At the r²SCAN+D3(BJ) level, Pd_Cu⁰ (site 2 of 2) in intermetallic YPd₆Cu₆ (C2/m) (26-atom cell, from the pure elements) shows a ΔEf of 0.15 eV. According to DFT-HSE06, V_As⁰ in cesium sodium platinum arsenide (CsNaPtAs₂) (C2/c) (30-atom cell, from the pure elements) (remark: doubtful: it includes the strain energy of another functional's geometry) has a ΔEf of 2.02 eV. At the vdW-DF2 level, V_Sn⁰ in rhodium tin antimonide (Rh₆SnSb) (Fm-3m) (32-atom cell, from the pure elements) (remark: doubtful: it includes the strain energy of another functional's geometry) shows a ΔEf of 0.93 eV. At the DFT-PBEsol level, As_Nb⁰ (site 3 of 3) in Ta₂Nb₄As₃P₃ (C2) (36-atom cell, from the pure elements) shows a ΔEf of 4.50 eV. According to r²SCAN+SOC, V_S⁰ (site 3 of 3) in TiSn₃S₄Te₄ (Cm) (24-atom cell, from the pure elements) (remark: doubtful: it includes the strain energy of another functional's geometry) has a ΔEf of 0.67 eV. At the PET-OMat-S (machine-learned potential) level, V_N⁰ (next to 3 Mo and 3 Nb) in niobium molybdenum nitride (Nb₃MoN₄) (P-6m2) (32-atom cell, from the pure elements) shows a ΔEf of 0.76 eV. According to DFT-HSE06, V_Zr⁰ in intermetallic LiZrRhPb (F-43m) (32-atom cell, from the pure elements) (remark: doubtful: it includes the strain energy of another functional's geometry) has a ΔEf of 2.40 eV. According to DFT-HSE06, V_Y⁰ (site 1 of 2) in intermetallic Y₈Sn₅Bi (I-4) (28-atom cell, from the pure elements) (remark: doubtful: it includes the strain energy of another functional's geometry) has a ΔEf of 2.12 eV. According to vdW-DF2, Oᵢ⁰ in silver tin germanide (Ag₁₄SnGe) (Amm2) (32-atom cell, from the pure elements) (remark: doubtful: it includes the strain energy of another functional's geometry) has a ΔEf of -0.11 eV. According to SevenNet-l3i5 (machine-learned potential), a neutral Ni vacancy in NiAl7 (Fm-3m) (64-atom cell, Al-rich) has a ΔEf of 0.19 eV. At the revTPSS level, V_Ti⁰ in C49 titanium disilicide (Cmcm) (30-atom cell, Ti-rich) (remark: doubtful: it includes the strain energy of another functional's geometry) shows a ΔEf of 3.25 eV. At the DFT-r2SCAN level, V_S⁰ (site 3 of 3) in Ge₆S₃SeTe₂ (Pm) (24-atom cell, from the pure elements) (remark: doubtful: it includes the strain energy of another functional's geometry) shows a ΔEf of 2.12 eV. At the DFT-PBEsol level, a neutral Pt-on-Al antisite (5-fold site) in BaPtAl6 (P4/mmm) (32-atom cell, from the pure elements) shows a ΔEf of -1.84 eV. At the DFT-r2SCAN level, a neutral Zn-on-Hg antisite (site 2 of 2) in Cd3Hg2Zn3S8 (P3m1) (48-atom cell, from the pure elements) shows a ΔEf of -1.60 eV. At the DFT-PBEsol level, V_Zr⁰ (next to 12 Zr) in intermetallic YZr₁₁ (P6/mmm) (36-atom cell, Zr-rich) shows a ΔEf of 1.13 eV. According to DFT-PBEsol, V_B⁰ in niobium platinum boride (NbPtB) (Cmcm) (30-atom cell, from the pure elements) has a ΔEf of 2.58 eV.